First-principles data

Q: What does HSE06 give for Pb13SbSn2S16 (P1)?
A: The calculated occupied-unoccupied gap is 0.000 eV.